ZrO2 (polar orthorhombic, No. 29) doped with Ca and Nb on 6.25% and 12.5% of the cation sites respectively, stress-free, single Zr26Nb4Ca2O64 special quasirandom structure, collective polarization reversal through the Pbcm intermediate with oxygen crossing the cation planes | r2SCAN+rVV10 (remark: not checked against measurements) | polarization switching barrier: 122.1 meV per formula unit | E_reversed − E_initial (dopants fixed in place): 3.6 meV per formula unit | ferroelectric polarization Ps along c, half of the total reversal 2P_s: 68.3 μC/cm2
wurtzite aluminium nitride, yttrium substitutional on aluminum complexed with a silicon substitutional on aluminum, charge 0, spin 1/2, about C1 symmetry, nucleus: Al with 4 N at 1.87 to 1.90 Å, 3.13 Å from the atom with the most spin | PBEsol on HSE06 geometries | ²⁷Al CQ: -2.51 MHz | net unpaired spin inside the atomic Voronoi polyhedron: 0.015 electrons
isolated Mn adatom on graphene under 3% biaxial tensile strain | transition-state theory on PBEsol with r2SCAN+rVV10's prefactor (remark: the same calculation in r2SCAN+rVV10 missed its lab check on barriers; a closer site of lower spin may have been missed) | hopping rate per path in the easiest direction at 25 °C: 2.4e+10 s⁻¹ | hopping rate per path in the easiest direction at 100 °C: 6.2e+10 s⁻¹
cubic zinc-blende GaN with 12.5% of the cations substituted by Li and 25% by Si, stress-free, Ga30Si12Li6N48 SQS supercell, one configuration | r2SCAN+rVV10 | effective coordination of Ga atoms: 3.8 | mean bond length around Ga: 1.930 angstrom | effective coordination of Li atoms: 3.8 | mean bond length around Li: 1.979 angstrom | effective coordination of Si atoms: 3.9 | mean bond length around Si: 1.764 angstrom
Zr-doped wurtzite AlN with Zr on 6.25% of cation sites and charge-compensating vacancies on 2.08% of cation sites, (0001) film, εxx = εyy = +2%, single SQS cell (Al44Zr3N48), lowest unconstrained switching pathway found, 48 f.u. switched | r2SCAN (remark: not checked against measurements) | polarization switching barrier: 64.0 meV per formula unit
the reaction Mo((CH3)3CN)2Cl2* → Mo((CH3)3CN)Cl2* + (CH3)3CN* on Mo(110) precovered with 11.4 O per nm², 1.75 nm² cell | optB88-vdW//rev-vdW-DF2 (remark: the same calculation in rev-vdW-DF2 missed its lab check on clean surfaces' barriers; the layer has a lower arrangement that the search missed; the layer rearranges into a higher form than its reference, and a lower one may exist) | TS energy vs. gas-phase reactant: -1.21 eV
B4C (Cm), interstitial P | DD-RSH-CAM (remark: a lower state may be missing; this method missed its lab check) | transition level (3+/1+) above Ev: 0.60 eV | transition level (3+/1+) below Ec: 3.42 eV | donor level (1+/0) above Ev: 1.37 eV | donor level (1+/0) below Ec: 2.65 eV
Ge(110) with a single hydrogen atom chemisorbed on each first-layer germanium atom, etch step Br2(g) → Br (on a further Ge) + Br (on the site's own Ge), with the surface's Ge-Ge and Ge-Ge parted, and Ge-H formed (the first reaction of Br2 near the Ge-Ge chain bond of (*Ge)(*GeH)2GeH), simulation cell of 1.36 nm² | transition-state theory on HSE06-D3(BJ)//r2SCAN+rVV10 (remark: r2SCAN+rVV10 missed its lab check on barriers; another bond may react more easily) | log10 of the reaction rate per free site in s⁻¹ from the gas phase at 1 Torr and 25 °C: -7.4 | log10 of the reaction rate per free site in s⁻¹ from the gas phase at 1 Torr and 250 °C: -2.9 | log10 of the reaction rate per free site in s⁻¹ from the gas phase at 1 Torr and 600 °C: -0.3 | decadic logarithm of the barrier-crossing rate constant in s⁻¹ from the adsorbed state at 25 °C: -3.0 | decadic logarithm of the barrier-crossing rate constant in s⁻¹ from the adsorbed state at 250 °C: 4.1 | decadic logarithm of the barrier-crossing rate constant in s⁻¹ from the adsorbed state at 600 °C: 7.8
cubic indium monophosphide (F-43m), phosphorus-on-indium antisite complexed with a cadmium substitutional on indium, charge +1, atom: In with 4 P at 2.54 to 2.66 Å, 4.1 Å from the defect | r2SCAN | In Bader charge q (ground state): 0.82 e | Bader charge difference Δq of In (defective minus pristine crystal): 0.00 e
bare C54-TiSi2(001), Mo atom (bonded to 6 C) of intact adsorbed Mo(CO)6, coverage 0.64 per nm² | r2SCAN ΔSCF on r2SCAN+rVV10 geometries (remark: not checked against measurements; the thin slab distorts; the surface is metastable, as it has a lower form; at best metastable, as a reacted form is lower; less sure for a transition metal in a compound) | vacuum-referenced Mo 3d5/2 binding-energy shift from Mo bonded to 6 C in gas-phase molybdenum hexacarbonyl (using the adsorbate-free surface's work function): -3.11 eV | initial-state part of the Mo 3d5/2 shift (relative to Mo bonded to 6 C in gaseous hexacarbonylmolybdenum, after adding the adsorbate-free surface's work function): -0.70 eV | final-state (screening) part of the Mo 3d5/2 shift (relative to Mo bonded to 6 C in gaseous hexacarbonylmolybdenum, after adding the adsorbate-free surface's work function): -2.41 eV
W(110)/a-Al2O3/W(110) stack with 6.2 extra O atoms per nm², O atom (bonded to 2 Al at 1.84 to 1.88 Å and 2 W at 2.14 to 2.23 Å; 2.8 Å from the defect's centre; 1.7 Å into the amorphous Al2O3 from the electrode's outer plane) at H on O's site (1.5 Å into the amorphous Al2O3 from the electrode's outer plane) in a stack | PBEsol ΔSCF on r2SCAN geometries (remark: atoms' shifts narrowly missed their lab check; one small model of the interface; the stack has a lower, rebuilt form; includes a wider rearrangement of the stack; atoms move off their sites; the shift's zero is unsure by a few tenths of an eV) | O 1s core-level shift relative to the mean binding energy 3 to 5.5 Å from the metal in defect-free amorphous Al2O3: -0.46 eV | O 1s initial-state BE shift relative to the average for atoms between 3 and 5.5 Å from the metal in pristine amorphous Al2O3: 0.72 eV | screening part of the O 1s XPS chemical shift, measured from the mean line position 3–5.5 Å away from the metal in amorphous Al2O3 with the defect absent: -1.18 eV
the reaction RhCp(CO)2* → Rh(CO)2* + (Cp)* on Rh(211) precovered with 7.9 NH per nm², 1.78 nm² cell | r2SCAN+rVV10//rev-vdW-DF2 (remark: the same calculation in rev-vdW-DF2 missed its lab check on clean surfaces' barriers; the slab's lower magnetic state isn't used) | TS energy vs. gas-phase reactant: -2.50 eV